| formula | space group | system | method | remark | substitution energy [eV] |
|---|---|---|---|---|---|
| MoSi5C6 | Cm | P substituting for C (site 6 of 6), 1 in 18 | AM05 | doubtful: it includes the strain energy of another functional's geometry | -0.58 |